Computed values

Crystal; Space group; Functional; Density of states within about 0.2 eV of the Fermi energy [states/eV per atom]
Sc2TeSe; R-3m; PBE; 0.559